DFT results

formula & symmetry & system & functional & remark & result \\
\hline
Mo1 Nb1 O8 Ti2 & Pm & - & DFT (PBEsol) & doubtful & mean density of states in a window of roughly ±0.4 eV centred on E$_{F}$ 0.411 states/eV per atom; maximum site-projected spin moment 0.482 μ_B \\
hexagonal CuSe & - & - & DFT (PBE) & - & mean density of states in a window of roughly ±0.4 eV centred on E$_{F}$ 0.356 states/eV per atom \\
Nb1 O4 V1 & Pmma & AFM, alternating (010) planes & DFT (PBEsol) & - & mean density of states in a window of roughly ±0.4 eV centred on E$_{F}$ 0.423 states/eV per atom; maximum site-projected spin moment 0.478 μ_B; total energy referenced to the ferromagnetically initialised calculation 52.97 meV per V atom \\
Hg1 In2 Mg2 Pb1 & Pm & biaxially strained by -2% in the (010) plane & DFT (PBE) & - & mean density of states in a window of roughly ±0.4 eV centred on E$_{F}$ 0.396 states/eV per atom \\